First-principles data

La2LuAlO6 (lanthanum lutetium aluminum oxide) (space group C2/m), -3.6% uniaxial strain along [010], other dimensions held; GGA-PBEsol (remark: doubtful); mh* (harmonic average over directions) 1.250 m_e
GeSSe (space group P3m1); r2SCAN+rVV10 (remark: doubtful); mh* (harmonic average over directions) 0.523 m_e